DFT results

compound & space group & case & theory & result \\
\hline
Pt3Fe2 & #43 & - & PBEsol & lowest ω_opt(Γ) (< 0 if imaginary) 39.22 cm^-1 \\
Co2Ti13 & #2 & neutral Ti-on-Co antisite defect, 30-atom cell, Ti-rich & PBEsol & formation energy E_f 1.1 eV \\